Simulation summary

crystal; space group; theory; remark; result
CrAlF5; C2/m; r²SCAN+U; -; "maximum local magnetic moment 3.06 Bohr magnetons; μ_0M_s 0.51 T"
Zr4EuS5; R-3m; r2SCAN meta-GGA; the magnetic order is undecided; "maximum local magnetic moment 6.80 Bohr magnetons; μ_0M_s 0.44 T; abs((N_↑ − N_↓)/(N_↑ + N_↓)) at EF 8 %; E(lowest non-FM order) − E(FM) 1 meV per magnetic atom"